Compound & Space group & Case & Functional & Remark & Result \\
\hline
ScBiO3 & C2/m & - & HSE06 & - & lattice constant a 11.08 Å; lattice constant b 3.968 Å; lattice constant c 6.570 Å; density 6.995 g/cm³; mean distance to the nearest neighbour 2.096 Å; β of the conventional cell 96.97 ° \\
W₂N₃Br₃ & #6 & - & MACE-MPA-0 (machine-learned potential) & doubtful: it includes the strain energy of another functional's geometry & formation energy -0.2 eV/atom \\
ordered In₀.₄Ga₀.₄Al₀.₂Sb & #20 & +1% biaxial strain in the (001) plane & SCAN0 & - & theoretical band gap 1.1 eV \\
C₁₀H₂I₂O₂S₂ & #14 & - & MS-PBEl & - & hole mass (harmonic mean over directions) 1.505 m_e \\
Li8SnSiO8 & Amm2 & - & HSE06 & - & theoretical band gap 5.3 eV \\
Ga₄BAs₂Sb₃ & #44 & - & r2SCAN-L & - & mean electron effective mass 0.04 m_e \\
L10 CoPt & - & +3% biaxial strain in the (001) plane & PBEsol & - & strain normal to the (001) plane -3.413 % \\
LuNi₃Si₂ & #191 & +1.5% biaxial strain in the (0001) plane & r2SCAN & - & density of states within about 0.2 eV of the Fermi level 0.576 states/eV per atom; energy relative to the unstrained cell 5.269 meV/atom; mean in-plane stress, positive in tension 4.071 GPa \\
Sc₃CoPt₂ & #123 & -1.5% biaxial strain in the (001) plane & LDA & doubtful & net magnetic moment 0.0 μB/atom \\
Pt3TeS3Se2 & P3m1 & -2% biaxial strain in the (0001) plane & r2SCAN+D3(BJ) & - & lattice constant a 3.625 Å; lattice constant c 15.95 Å; density 8.845 g/cm³; mean distance to the nearest neighbour 2.456 Å; shortest distance from Pt to its first shell of neighbours 2.416 Å; longest distance from Pt to its first shell of neighbours 2.601 Å \\
C4Cl3CoO4Ge & R3 & - & HSE06+D3(BJ) & - & elastic constant C33 19.92 GPa; elastic constant C44 4.17 GPa; Poisson's ratio (Hill average) 0.310 \\
LaMn₂In₂B & #123 & - & r2SCAN+SOC & - & net magnetic moment 0.9 μB/atom \\